α-cristobalite SiO2(101) with 4.9 single silanols per nm², etch step (*O)3SiCl + HCl(g) → (*O)2SiCl2 + *OH (HCl breaking the Si-O back bond), 1.63 nm² cell by r2SCAN+rVV10 (remark: charges from the smooth valence density) => Bader charge QB (reacting O, TS) -1.52 e, Bader charge QB (reacting Si, TS) 3.09 e, Bader charge QB (reacting Cl, TS) -0.73 e, Bader charge QB (reacting H, TS) 0.67 e